First-principles data

Q: What does LC-ωPBE-D3(BJ)/SMD//B3LYP-D4 with no outer waters give for the aqueous conversion of [Ga(C2H3N3)2(OH)(H2O)3]²⁺ (octahedral, singlet, ligand bound by 2 ring N, protonated at ring N ×2) to [Ga(C2H3N3)2(OH)(H2O)2]²⁺ (trigonal bipyramidal, singlet, ligand bound by 2 ring N, protonated at ring N ×2) (balanced by liquid water; ligand, in any protonation state: 1,2,4-triazole) (remark: not checked against measurements)?
A: The standard Gibbs energy change at 25 °C is 3.8 kJ/mol.

Task: estimate the r²SCAN-D4/SMD//B3LYP-D4 with no outer waters result for the aqueous conversion of [Hf(HPO4)(OH)(H2O)4]⁺ (pentagonal bipyramidal, singlet, ligand bound by 2 phosphoryl O, protonated at phosphoryl O) to [Hf(HPO4)(OH)(H2O)5]⁺ (dodecahedral, singlet, ligand bound by 2 phosphoryl O, protonated at phosphoryl O) (balanced by liquid water; ligand, in any protonation state: phosphate) (remark: not checked against measurements).
Answer: standard Gibbs energy change at 25 °C 13.1 kJ/mol